aminated m-HfO2(001) (3.8 μ-NH2 nm⁻², 3.8 μ-OH nm⁻²), surface Hf atom (bonded to 5 O, and to O of the adsorbate; 1.4 Å below the adsorbate-free surface's top heavy atom) beside reacted CoCp(CO)2 (turned into C7H7CoNO2 (with NH2 from the slab, on Hf)), adsorbed at an areal density of 0.95/nm²
functional: HSE06 ΔSCF on r2SCAN+rVV10 geometries
remark: its lab check passed, but had no case like this; the surface is metastable, as it has a lower form; its calibration, in a metal, may not carry over; other products may be lower; less sure, as electrons probably drifted into a level that the hole pulls down; less sure for a transition metal in a compound
Hf 4f7/2 core ionization energy (relative to the vacuum level of the surface with no adsorbate, calibrated using one experimental peak): 20.78 eV